Calculated properties

tetragonal C4NbV5 (P4/m) by hybrid DFT (HSE06) => computed energy band gap 0.00 eV
tetragonal ordered CdS0.2Se0.8 (100) surface (I-4m2), 6.4 Å thick film by hybrid DFT (HSE06) => computed energy band gap 2.33 eV